Simulation summary

formula & theory & remark & result \\
\hline
gas-phase reaction SnH2Br2 → SnHBr2 + H & PBE0-D3(BJ) & - & bond dissociation energy at 298 K (as an enthalpy) 281.2 kJ/mol; entropy change of the reaction at 298 K and 1 bar 123 J/(mol K) \\
gas-phase reaction BiCl2(NCO) → BiCl2 + NCO & ωB97M-V//PBE0-D3(BJ) & not checked against measurements & bond dissociation energy at 298 K (as an enthalpy) 279.6 kJ/mol; G(products) − G(reactants) at 298 K and 1 bar 233 kJ/mol; G(products) − G(reactants) at 500 K and 1 bar 199 kJ/mol; G(products) − G(reactants) at 700 K and 1 bar 166 kJ/mol \\